DFT results

DFT (PBEsol) gives K2RuI6 (space group Fm-3m) a volume of 36 Å³ per atom.
HISS gives Ta4Nb2Mo3W3 (space group R-3m) (1 + 1 superlattice) a volume of 17 Å³ per atom.